SrMgGe (Pnma) was studied in r2SCAN meta-GGA, where its volume equals 25.8 Å³/atom.
Within r2SCAN meta-GGA, Nb₅Se₈ (C2/m) is found to have a volume of 21.6 Å³/atom.
CuPdSe (C2/m) was studied in r2SCAN meta-GGA, where its volume equals 16.3 Å³/atom.
AuGe₁₃Si₁₇P (P1) was studied in r2SCAN meta-GGA, where its volume equals 21.1 Å³/atom.
BaAlNpO6 (P312) was studied in r2SCAN meta-GGA, where its volume equals 15.4 Å³/atom.
Within r2SCAN+U+rVV10, TiOF (Pmmn) is found to have a volume of 11.3 Å³/atom.
TiNbIn (P6₃/mmc) was studied in r2SCAN meta-GGA, where its volume equals 18.4 Å³/atom.
Within r2SCAN meta-GGA, RbRh₅S₈ (C2/m) is found to have a volume of 18.9 Å³/atom.
Within r2SCAN meta-GGA, Bi₅Os₂O₁₂ (C2/m) is found to have a volume of 14.7 Å³/atom.
Within r2SCAN meta-GGA, ZrFePt₂ (I4/mmm) is found to have a volume of 15.8 Å³/atom.
Rb₃AcPu₂O₉ (P-3m1) was studied in r2SCAN meta-GGA, where its volume equals 17.2 Å³/atom.
BaAu2Al2 (C2/c) was studied in r2SCAN meta-GGA, where its volume equals 24.8 Å³/atom.
Mn₅As₄ (I4/m) was studied in r2SCAN meta-GGA, where its volume equals 18.0 Å³/atom.
Within r2SCAN+rVV10, Th4Os2Br3 (P-3m1) is found to have a volume of 29.7 Å³/atom.
Within r2SCAN meta-GGA, WPt6In (P4/mmm) is found to have a volume of 15.8 Å³/atom.
Within r2SCAN meta-GGA, La₅Ru₃Zn₂ (I2₁3) is found to have a volume of 23.9 Å³/atom.